DFT results

gas-phase dissociative electron attachment e⁻ + CuF(dmap) → CuF⁻ + dmap, dmap: 1-dimethylamino-2-propoxo by ωB97M-V//ωB97X-D3(BJ) (remark: not checked against measurements) -> Eth (thermochemical, 0 K) 2.20 eV
electron-induced loss of a singly charged chlorine cation from gas-phase CH2ClI leaving neutral CH2I and 2 free electrons by ωB97M-V//ωB97X-D3(BJ) -> Eth (thermochemical, 0 K) 16.38 eV
the gas-phase dissociative electron attachment e⁻ + Si(OMe)3(StBu) → Si(OMe)3 + StBu⁻ by B2GP-PLYP-D3(BJ)//ωB97X-D3(BJ) (remark: not checked against measurements) -> Eth (thermochemical, 0 K) 2.06 eV
the gas-phase dissociative electron attachment e⁻ + HfCp(OMe)3 → Hf(OMe)3 + Cp⁻ by r2SCAN-D4//ωB97X-D3(BJ) (remark: not checked against measurements) -> Eth (thermochemical, 0 K) 2.28 eV
the gas-phase dissociative ionization e⁻ + c-C4H7F → C4H6F (SMILES F[C]1CCC1) + H⁺ + 2 e⁻, parent molecule: fluorocyclobutane by PBE0-D3(BJ)//ωB97X-D3(BJ) -> Eth (thermochemical, 0 K) 17.66 eV
the gas-phase dissociative ionization e⁻ + SiHMe3 → SiMe3⁺ + H + 2 e⁻ by B2GP-PLYP-D3(BJ)//ωB97X-D3(BJ) (remark: not checked against measurements) -> Eth (thermochemical, 0 K) 10.08 eV
gas-phase DEA reaction Ta(O)H + e⁻ → TaH + O⁻ by ωB97M-V//ωB97X-D3(BJ) (remark: not checked against measurements; includes a large, rough spin-orbit shift; a ground state's spin is unsure) -> Eth (thermochemical, 0 K) 6.33 eV
the gas-phase dissociative ionization e⁻ + GeH2(tBu) → GeH2⁺ (as loosely held pieces) + tBu + 2 e⁻ by CCSD(T)//ωB97X-D3(BJ) (remark: not checked against measurements) -> Eth (thermochemical, 0 K) 10.75 eV
the gas-phase dissociative electron attachment e⁻ + Ir(EtCp)(C2H4)2 → Ir(EtCp)(C2H4)⁻ + C2H4 by B2GP-PLYP-D3(BJ)//ωB97X-D3(BJ) (remark: not checked against measurements) -> Eth (thermochemical, 0 K) 1.42 eV
gas-phase dissociative electron attachment e⁻ + Mo(NtBu)Cl2 → MoCl2 + NtBu⁻ by B2GP-PLYP-D3(BJ)//ωB97X-D3(BJ) (remark: not checked against measurements) -> Eth (thermochemical, 0 K) 5.05 eV
gas-phase dissociative electron attachment e⁻ + AsH2(tBu) → AsH2 + tBu⁻ by B2GP-PLYP-D3(BJ)//ωB97X-D3(BJ) (remark: not checked against measurements) -> Eth (thermochemical, 0 K) 2.52 eV
gas-phase EI fragmentation MoHF4 + e⁻ → [MoHF3]⁺ + F + 2e⁻ by r2SCAN-D4//ωB97X-D3(BJ) (remark: not checked against measurements) -> Eth (thermochemical, 0 K) 13.44 eV